Simulation summary

rev-vdW-DF2 predicts that MoO(C6H6)(ads) → Mo(C6H6)(ads) + O(ads) on the Mo(110) surface (remark: this method puts whole depositions too far uphill) has a Δ_rE for separately adsorbed species of -0.17 eV.